DFT results

At the r²SCAN level, SnGa2MgN4 (space group Pmm2) shows a cell parameter a of 3.294 Å, a lattice parameter b of 6.601 Å, a unit-cell parameter c of 4.667 Å, a mass per unit volume of 5.539 g/cm3 and a mean nearest-neighbour (NN) spacing of 1.973 Å.
According to r²SCAN, RhIr2Fe (space group I-4m2) (at p = 2 GPa) has a cell parameter a of 3.792 Å, a unit-cell parameter c of 7.550 Å, a mass per unit volume of 16.62 g/cm3, a mean nearest-neighbour (NN) spacing of 2.675 Å, a min. Rh–1NN distance of 2.675 Å and a longest Rh–X distance (X = first-shell neighbor) of 2.681 Å.